{"compound": "Ca2ZrO4", "space_group": "Pbam", "system": "(010) surface, 9.8 Å film", "method": "r2SCAN", "calculated band gap [eV]": 4.01}
{"compound": "In3AlAs3P", "space_group": "P4/mmm, #123", "method": "HSE06", "calculated band gap [eV]": 0.00}
{"compound": "Sr2SbSnP", "space_group": "P21/m", "system": "(010) surface, 13.2 Å film", "method": "HISS", "calculated band gap [eV]": 0.77}
{"compound": "BeCd3S2Te2", "space_group": "R3m, #160", "method": "HSE12", "calculated band gap [eV]": 1.26}